Calculated properties

HfGe2O6 (space group P42/mnm) by HSE06 -> high-frequency dielectric constant 4.02, lowest zone-center optical phonon frequency 75 cm^-1, highest Γ-point phonon frequency including LO–TO splitting 863 cm^-1
defect chalcopyrite mercury gallium telluride (space group I-4) by r2SCANh -> high-frequency dielectric constant 9.10, lowest zone-center optical phonon frequency 43 cm^-1, highest Γ-point phonon frequency including LO–TO splitting 223 cm^-1
SrCa2O3 (space group P-3m1) by r2SCAN0 -> high-frequency dielectric constant 3.23, lowest zone-center optical phonon frequency 123 cm^-1, highest Γ-point phonon frequency including LO–TO splitting 556 cm^-1
magnesium pyrovanadate (space group C2/c) by HSE06 -> high-frequency dielectric constant 3.14, lowest zone-center optical phonon frequency 78 cm^-1, highest Γ-point phonon frequency including LO–TO splitting 1059 cm^-1
La3InTe6 (space group P21/m) by r2SCAN -> high-frequency dielectric constant 11.15
SrZn2O3 (space group Cmc21) by HSE06 -> high-frequency dielectric constant 3.45, lowest zone-center optical phonon frequency 86 cm^-1, highest Γ-point phonon frequency including LO–TO splitting 579 cm^-1
magnesium aluminum oxide spinel by r2SCAN -> high-frequency dielectric constant 2.90, lowest zone-center optical phonon frequency 266 cm^-1, highest Γ-point phonon frequency including LO–TO splitting 855 cm^-1; vs experiment: electronic permittivity = 2.95 (square of refractive index, labelled sodium D line)
chalcopyrite copper aluminium diselenide by B3LYP -> high-frequency dielectric constant 6.17, lowest zone-center optical phonon frequency 66 cm^-1, highest Γ-point phonon frequency including LO–TO splitting 382 cm^-1; vs experiment: electronic permittivity = 6.3 (298 K, from refractive index squared)
zincblende aluminum antimonide by r2SCAN -> high-frequency dielectric constant 10.20, lowest zone-center optical phonon frequency 315 cm^-1, highest Γ-point phonon frequency including LO–TO splitting 334 cm^-1; vs experiment: electronic permittivity = 10.24 (300 K)
Mg2VO3 (space group P-3m1) by HSE06, on the structure from r2SCAN -> high-frequency dielectric constant 3.75
Li2BaGeS4 (space group I-42m) by HSE06 -> high-frequency dielectric constant 4.38, lowest zone-center optical phonon frequency 91 cm^-1, highest Γ-point phonon frequency including LO–TO splitting 438 cm^-1
double perovskite tricalcium tungstate by r2SCAN -> high-frequency dielectric constant 4.04, lowest optic-mode frequency ω_opt,min 77 cm^-1, highest Γ-point phonon frequency including LO–TO splitting 812 cm^-1
BiCdO2Cl (space group P21/m) by r2SCAN -> high-frequency dielectric constant 4.43
Li2CdSnS4 (space group Pmn21) by r2SCAN -> high-frequency dielectric constant 4.62
CaDy2S4 (space group I-42d) by HSE06 -> high-frequency dielectric constant 6.57, lowest zone-center optical phonon frequency 57 cm^-1, highest Γ-point phonon frequency including LO–TO splitting 321 cm^-1
Co2Te3O8 (space group C2/c) by PBEsol+U, on the structure from r2SCAN+U -> high-frequency dielectric constant 4.69